Within HISS, UGeSe [#139] (uniaxial strain ∥ [001]: +1%) is found to have a maximum local spin moment of 2.313 μB. When unstrained UGeSe (UGeTe type, I4/mmm) is measured, the ordered moment is 0.3 μB (for U).
ZnAl$_2$GeO$_6$ [#146] was studied in HSE06, where its theoretical minimum direct band gap equals 5.633 eV.
the Co-Sn compound Co$_7$Sn [#225] was studied in vdW-DF-cx, where its N(E) within ~0.2 eV of E$_F$ equals 1.326 states/eV per atom, its spin polarization ratio near the Fermi energy equals -66.87 % and its maximum local spin moment equals 1.659 μB.
Within rVV10, Al$_4$Te$_2$SeS [#160] is found to have an effective mass of electrons of 0.42 m_0.
the Ag-Sn compound Ag$_4$Sn [#166] was studied in MACE-MPA-0 (machine-learned potential), where its elastic modulus C$_{44}$ equals 12.53 GPa, its Poisson's ratio (Voigt–Reuss–Hill average) equals 0.393, its longitudinal wave velocity of the polycrystalline aggregate equals 2.973 km s⁻¹, its aggregate shear-wave velocity V$_S$ equals 1.247 km s⁻¹ and its Debye temperature from elastic constants equals 154.9 K.
Within PBEsol, the Mg-Hf-Zr-Ag compound MgHfZrAg [#99] is found to have a N(E) within ~0.2 eV of E$_F$ of 0.522 states/eV per atom and a ⟨v$_F$⟩ of 4.230 10⁵ m/s.
Within HSE06, MgMnMo2O8 [P2] (+0.5% biaxial strain in the (010) plane) is found to have a magnetic moment per atom of 0.42 μB/atom.
InAl$_3$SbAs$_3$ [#25] was studied in r2SCAN, where its theoretical band gap equals 1.19 eV.
Within rev-vdW-DF2, AsTe$_2$ [#12] (uniaxial strain ∥ [100]: -2%) is found to have an atomic volume of 30.6 Å3/atom.
Pt$_8$SbP$_2$ [#12] was studied in PET-OMat-S (machine-learned potential), where its atomic volume equals 16.4 Å3/atom.
InAlAsSb [#123] was studied in OFR2, where its atomic volume equals 23.0 Å3/atom.
yttrium gallium chloride (YGaCl$_6$) [#148] (lattice fixed to that of BiGaCl$_6$) was studied in PBEsol, where its Voigt–Reuss–Hill shear modulus equals 17.99 GPa, its aggregate Young's modulus Y (VRH) equals 42.12 GPa, its elastic modulus C$_{11}$ equals 38.82 GPa, its elastic modulus C$_{12}$ equals 1.01 GPa and its elastic modulus C$_{13}$ equals 17.36 GPa.
zinc niobium vanadium oxide (ZnNbVO$_6$) [#8] (uniaxial strain ∥ [100]: -1%) was studied in r2SCAN, where its direction-averaged hole mass m$_h$ (harmonic mean) equals 1.493 m_0, its strain energy equals 0.558 meV atom⁻¹ and its σ (uniaxial, tension positive) equals -1.330 GPa.
Mg3Sn4GeO8 [Pm] (at 3 GPa) was studied in HSE06, where its theoretical band gap equals 0.82 eV.
Within HSE06, IrRh3 [Pm-3m] is found to have an atomic volume of 13.6 Å3/atom.
Within HSE06, CF-type CaAl$_2$O$_4$ (-3% (001) biaxial strain) is found to have a theoretical minimum direct band gap of 6.532 eV.
tin telluride (Sn$_3$Te) [#123] was studied in rMS-RPBEl, where its theoretical band gap equals 0.00 eV.
Within PBEsol, cobalt boride (Co$_3$B$_2$) [#74] is found to have a magnetic moment per atom of 0.05 μB/atom.
Within LDA, ScAg$_2$AsS$_4$ [#10] (remark: doubtful: the gap is so narrow that the bands may be crossed or inverted) is found to have a theoretical minimum direct band gap of 0.485 eV.
MgCd3O4 [Cmmm] (P2/m order) was studied in r2SCAN, where its theoretical band gap equals 0.51 eV.
ordered MnTe$_{0.375}$Se$_{0.625}$ [#8] was studied in LDA (remark: not the ground state; doubtful: it includes the strain energy of another functional's geometry), where its ΔE$_f$ equals 0.13 eV atom⁻¹.
Sn2BiNbO6 [R3] was studied in LC-ωPBE, where its theoretical band gap equals 7.18 eV.
Lu$_5$Se$_4$P [#139] was studied in HSE06, where its atomic volume equals 22.1 Å3/atom.
Within vdW-DF-C09, the Ti-Co-Ir compound TiCo$_4$Ir [#216] (remark: doubtful: it includes the strain energy of another functional's geometry) is found to have a ΔE$_f$ of -0.25 eV atom⁻¹.
Within MACE-MPA-0 (machine-learned potential), cobalt nickel tantalum germanide (CoNi$_3$TaGe) [#156] is found to have an elastic modulus C$_{44}$ of 43.24 GPa, a Poisson's ratio (Voigt–Reuss–Hill average) of 0.372, a longitudinal wave velocity of the polycrystalline aggregate of 5.205 km s⁻¹, an aggregate shear-wave velocity V$_S$ of 2.348 km s⁻¹ and a Debye temperature from elastic constants of 340.7 K.
Within PBEsol, GeSiO4 [P-421m] (+0.8% biaxial strain in the (100) plane) is found to have a lowest q = 0 optical phonon frequency ν$_{opt}$ (minus sign if imaginary) of 190.2 cm^-1, an orientationally averaged electronic relative permittivity ε$_r$,∞ of 3.932 and an orientationally averaged refractive index in the long-wavelength limit of 1.983.
Within LDA, the Yb-Co-Ga compound YbCo$_2$Ga$_2$ [#139] (-1% (001) biaxial strain) is found to have a N(E) within ~0.2 eV of E$_F$ of 0.591 states/eV per atom, a strain energy of 0.507 meV atom⁻¹ and an average in-plane stress (σ$_{xx}$ + σ$_{yy}$)/2 (tensile > 0) of -0.398 GPa.
the Mn-Fe-Co compound Mn$_5$Fe$_2$Co$_3$ [#123] was studied in MEAM (force field), where its atomic volume equals 11.6 Å3/atom.
the Ta-Fe-Ir compound Ta$_4$FeIr$_3$ [#139] was studied in PBEsol+DMFT, where its largest local d moment surviving at long times in the paramagnet equals 0.430 μB, its largest instantaneous d-electron local moment equals 1.816 μB and its mass enhancement factor equals 1.143.
Gd2MoO6 [I-42m] (at 16 GPa) was studied in HSE06, where its maximum local spin moment equals 6.837 μB.
Within MS2, ordered AlSe$_{0.5}$S$_{0.5}$ [#187] is found to have a direction-averaged hole mass m$_h$ (harmonic mean) of 0.623 m_0.
AgHg$_2$ScSe$_2$S$_2$ [#1] was studied in PBEsol, where its effective mass of electrons equals 0.27 m_0.